Compound; Symmetry; System; Functional; Remark; Result
amorphous InGaZnO4; -; "O atom (bonded to 3 Ga; to 1 In and 2 Ga without the defect; 3.19 Å from the defect) at interstitial H (charge -1; as a hydroxyl; nearest metals Zn at 2.4 Å, In at 2.6 Å, In at 2.6 Å, Zn at 2.8 Å and In at 3.2 Å)"; DFT-r2SCAN; "not checked against measurements; a learned potential made the glass; it may ionize in a larger cell; metals trap two of the electrons, and in HSE06 such forms are almost never as stable as charge +1; includes a lasting rearrangement of the glass; without the cell's charged background, about 0.2 eV higher per unit of positive charge; with the core hole its sign may differ"; "O 1s binding energy shift without final-state effects, relative to the O average in the defect-free film -0.19 eV; initial-state O 1s core-level shift (CLS) from the same atom's binding energy in the pristine structure -0.62 eV"
monoclinic hafnium(IV) oxide; P21/c, no. 14; substitutional nitrogen impurity at the oxygen site next to a substitutional nitrogen impurity at the oxygen site, charge +2, spin 1, on the O site with 3 Hf at a mean 2.08 Å and the O site with 3 Hf at a mean 2.08 Å, about C1 symmetry, nucleus: Hf with 5 O at 2.01 to 2.16 Å and 2 N at 2.22 to 2.35 Å, 2.22 Å from the atom with the most spin; DD-PBE0 on HSE06 geometries; the isotropic part lacks core polarization; "¹⁷⁷Hf Fermi contact hyperfine interaction -15.0 MHz; ¹⁷⁷Hf anisotropic hyperfine parameter b (A∥ = a + 2b) 4.80 MHz"
α-quartz SiO2(0001) with 9.7 F per nm²; -; "band of the Si-F stretch of F bonded to Si (the lower in wavenumber of 2 such; one mode per cell), simulation cell of 1.4 nm²"; rev-vdW-DF2; -; average length of the stretching bonds 1.589 Å
a 4-atom W cluster on Si(111), with one CH3 on each top Si atom; -; lowest form found, unreacted with the surface; HSE06+D3(BJ)//r2SCAN+rVV10; "the same calculation in r2SCAN+rVV10 missed its lab check; rests on an intact structure that is metastable against reacting with the surface"; "Eb/n relative to isolated adatoms (positive = attractive) 2.98 eV; mean adsorption energy per atom relative to free atoms (positive = exothermic) 3.36 eV; energy to split into supported clusters of 2 and 2 atoms 5.11 eV"